Task: estimate the MS2 result for PbO (No. 31).
Answer: hole eff. mass (directional harmonic avg.) 2.592 m0

Task: estimate the EAM (force field) result for FePt₂Ni₉ (No. 123).
Answer: cell volume per atom 11.3 Å3/atom